DFT results

We ran DFT-r2SCAN on cleavage on the (101) plane of BaTiO3 in P4mm (tetragonal perovskite structure, cut between atomic planes 0.05 Å apart, with O outermost on both sides) (remark: in r2SCAN the structure is unstable, or nearly so, even before it's strained) and found that its largest site magnetic moment with the two halves pulled rigidly apart by 2.6 Å is 0.12 Bohr magnetons and its largest site magnetic moment with the two halves pulled rigidly apart by 3.6 Å is 0.21 Bohr magnetons. When an unsupported (112) film with a thickness of 0.91 nm, made of titanium trialuminide (Al3Ti) in I4/mmm (D0₂₂ (tI8) structure, thickness 4 atomic layers) is calculated with PBEsol on rescaled r²SCAN geometries (remark: functionals differ widely on its moments), the highest atom-resolved magnetic moment is 0.00 Bohr magnetons. When a free-standing 1.11 nm thick (10-11) film of Ti in P63/mmc (10 atomic layers, both faces Ti-terminated and cut 0.37 Å above the next layer) is calculated with PBEsol on rescaled r²SCAN geometries (remark: functionals differ widely on its moments), the highest atom-resolved magnetic moment is 0.46 Bohr magnetons, the lowest site magnetic moment (largest moment taken as positive) is -0.46 Bohr magnetons and the net magnetic moment per 10-atom cell (sum of atomic moments) is 0.00 Bohr magnetons. We ran DFT-r2SCAN on a free-standing 0.97 nm diameter [2-1-10] nanowire of VSi2 in P6222 (27 atoms per repeat, as V9Si18) (remark: partly reconstructed from the ideal cut; magnetic here, unlike the bulk, perhaps spuriously) and found that its highest atom-resolved magnetic moment is 1.73 Bohr magnetons, its lowest site magnetic moment (largest moment taken as positive) is -0.53 Bohr magnetons and its net magnetic moment per 27-atom cell (sum of atomic moments) is 4.92 Bohr magnetons. When an unsupported (100) film with a thickness of 1.84 nm, made of niobium phosphide (NbP) in I4_1md (number of atomic layers N = 11) is calculated with PBEsol on rescaled r²SCAN geometries (remark: functionals differ widely on its moments), the highest atom-resolved magnetic moment is 0.00 Bohr magnetons. We ran PBEsol on rescaled r²SCAN geometries on a free-standing 0.72 nm thick (0001) film of TaN in P-6m2 (5 atomic layers, both faces Ta-terminated, with 6.7 F atoms/nm² adsorbed in an ordered layer on the top face) (remark: functionals differ widely on its moments) and found that its highest atom-resolved magnetic moment is 0.00 Bohr magnetons. When an unsupported (100) film with a thickness of 0.69 nm, made of niobium arsenide (NbAs) in I4_1md (4 layers of atoms, upper face decorated with ordered nitrogen adatoms at an areal density of 2.4 nm⁻²) is calculated with DFT-r2SCAN (remark: magnetic here, unlike the bulk, perhaps spuriously; functionals differ widely on its moments), the highest atom-resolved magnetic moment is 0.23 Bohr magnetons, the lowest site magnetic moment (largest moment taken as positive) is -0.02 Bohr magnetons and the net magnetic moment per 17-atom cell (sum of atomic moments) is 0.39 Bohr magnetons. When a free-standing 2.05 nm diameter [100] nanowire of TaP in I41md (70 atoms per repeat, as Ta35P35) is calculated with RPBE on rescaled r²SCAN geometries (remark: partly reconstructed from the ideal cut), the highest atom-resolved magnetic moment is 0.38 Bohr magnetons, the lowest site magnetic moment (largest moment taken as positive) is -0.30 Bohr magnetons and the net magnetic moment per 70-atom cell (sum of atomic moments) is 0.03 Bohr magnetons. When an unsupported (100) film with a thickness of 2.94 nm, made of nickel (Ni) in Fm-3m (number of atomic layers N = 17) is calculated with DFT-PBEsol, the highest atom-resolved magnetic moment is 0.72 Bohr magnetons, the lowest site magnetic moment (largest moment taken as positive) is 0.61 Bohr magnetons and the net magnetic moment per 17-atom cell (sum of atomic moments) is 10.80 Bohr magnetons. We ran DFT-r2SCAN on an isolated [001] wire in vacuum, 0.48 nm in diameter, of titanium monosilicide (TiSi) in Pnma (6 atoms per unit cell, composition Ti3Si3) (remark: partly reconstructed from the ideal cut; magnetic here, unlike the bulk, perhaps spuriously; functionals differ widely on its moments; another spin state competes) and found that its highest atom-resolved magnetic moment is 0.98 Bohr magnetons, its lowest site magnetic moment (largest moment taken as positive) is -0.05 Bohr magnetons and its net magnetic moment per 6-atom cell (sum of atomic moments) is 2.78 Bohr magnetons. When an isolated [100] wire in vacuum, 1.17 nm in diameter, of OsAl in Pm-3m (24 atoms per unit cell, composition Al12Os12) is calculated with PBEsol on rescaled r²SCAN geometries (remark: functionals differ widely on its moments), the highest atom-resolved magnetic moment is 0.00 Bohr magnetons. We ran DFT-r2SCAN on mode I cleavage on (100) in vanadium trialuminide (VAl3) in I4/mmm (D0₂₂ structure, cleaved between planes 1.87 Å apart, both faces terminated by V and Al) (remark: r2SCAN probably overstates the clean faces' magnetism) and found that its largest site magnetic moment with the two halves pulled rigidly apart by 0.49 Å is 0.42 Bohr magnetons, its largest site magnetic moment with the two halves pulled rigidly apart by 0.6 Å is 0.90 Bohr magnetons, its largest site magnetic moment with the two halves pulled rigidly apart by 0.8 Å is 1.66 Bohr magnetons, its largest site magnetic moment with the two halves pulled rigidly apart by 1.05 Å is 1.80 Bohr magnetons, its largest site magnetic moment with the two halves pulled rigidly apart by 1.4 Å is 1.87 Bohr magnetons and its largest site magnetic moment with the two halves pulled rigidly apart by 1.9 Å is 1.81 Bohr magnetons. When an unsupported (110) film with a thickness of 1.78 nm, made of zirconium mononitride (ZrN) in Fm-3m (number of atomic layers N = 11) is calculated with PBEsol on rescaled r²SCAN geometries, the highest atom-resolved magnetic moment is 0.15 Bohr magnetons, the lowest site magnetic moment (largest moment taken as positive) is -0.01 Bohr magnetons and the net magnetic moment per 22-atom cell (sum of atomic moments) is 0.27 Bohr magnetons. When mode I cleavage on (001) in Rh2Si in Pnma (Co2Si-type cell with c > a > b, cleaved at a 0.80 Å layer spacing, leaving Rh atoms topmost on each face) is calculated with DFT-r2SCAN (remark: r2SCAN probably overstates the clean faces' magnetism), the largest site magnetic moment with the two halves pulled rigidly apart by 2.6 Å is 0.29 Bohr magnetons, the largest site magnetic moment with the two halves pulled rigidly apart by 3.6 Å is 0.32 Bohr magnetons and the largest magnetic moment on any atom after complete rigid separation is 0.31 Bohr magnetons. When an unsupported (100) film with a thickness of 1.24 nm, made of triniobium aluminide (Nb3Al) in Pm-3n (9-atomic-layer film, mixed Al–Nb termination at each surface) is calculated with DFT-r2SCAN (remark: magnetic here, unlike the bulk, perhaps spuriously; functionals differ widely on its moments), the highest atom-resolved magnetic moment is 0.22 Bohr magnetons, the lowest site magnetic moment (largest moment taken as positive) is -0.15 Bohr magnetons and the net magnetic moment per 19-atom cell (sum of atomic moments) is 0.16 Bohr magnetons. When mode I cleavage on (10-11) in cobalt (Co) in P6_3/mmc (cut across the 1.56 Å interlayer gap) is calculated with DFT-PBEsol, the largest site magnetic moment with the two halves pulled rigidly apart by 0.15 Å is 1.68 Bohr magnetons, the largest site magnetic moment with the two halves pulled rigidly apart by 0.3 Å is 1.72 Bohr magnetons, the largest site magnetic moment with the two halves pulled rigidly apart by 0.45 Å is 1.76 Bohr magnetons, the largest site magnetic moment with the two halves pulled rigidly apart by 0.56 Å is 1.78 Bohr magnetons, the largest site magnetic moment with the two halves pulled rigidly apart by 0.6 Å is 1.79 Bohr magnetons and the largest site magnetic moment with the two halves pulled rigidly apart by 0.8 Å is 1.81 Bohr magnetons.